Calculated properties

hafnium disilicide (space group Cmcm), C49 structure, axes c < a < b, in shear on (010) along [100], other stresses relaxed by r²SCAN → length of the most stretched Hf–Si bond at 0% shear strain 2.952 Å, length of the most stretched Hf–Si bond at 1.4% shear strain 2.978 Å, length of the most stretched Hf–Si bond at 3.5% shear strain 3.018 Å, length of the most stretched Hf–Si bond at 7% shear strain 3.094 Å, length of the most stretched Hf–Si bond at 10.5% shear strain 3.185 Å, length of the most stretched Hf–Si bond at 14% shear strain 3.291 Å